Computed values

a bilayer of GaSe-type GaInS2 (S-Ga-In-S from the bottom) in AbbA AbbA stacking, sites lettered from the bottom, anions in capitals by r2SCAN+rVV10 (remark: not checked against measurements) => energy relative to AbbA BccB stacking 73.25 meV per unit cell, interlayer spacing between the facing atomic planes 3.777 Å, electrostatic potential step (vacuum above minus below) -765.7 mV